Computed values

| crystal | symmetry | theory | remark | net magnetic moment [μB/atom] |
|---|---|---|---|---|
| PdPt2Au | P4/mmm | r²SCAN | the magnetic order is undecided | 0.2 |
| PtInSi2 | P4/nmm | r²SCAN | - | 0.0 |